{"compound": "tetragonal Cs2MoOF5", "space_group": "I4mm, no. 107", "system": "-3.6% biaxial strain in the (001) plane, other dimensions held", "method": "DFT-HSE06", "min. optical phonon freq. at Γ (imag. as negative) [cm^-1]": 52.09}
{"compound": "orthorhombic AlCoCuNi", "space_group": "Pmmm, no. 47", "method": "DFT-HSE06", "remark": "doubtful", "min. optical phonon freq. at Γ (imag. as negative) [cm^-1]": 128.4}
{"compound": "tetragonal Rb2CsTcO4", "space_group": "I-4, no. 82", "method": "DFT-r2SCAN", "min. optical phonon freq. at Γ (imag. as negative) [cm^-1]": 47.38, "direction-averaged optical dielectric constant": 3.125, "directionally averaged long-wavelength refractive index": 1.768}
{"compound": "trigonal Mg3Be3Se4Te2", "space_group": "P3m1, no. 156", "method": "DFT-r2SCAN", "min. optical phonon freq. at Γ (imag. as negative) [cm^-1]": 28.80}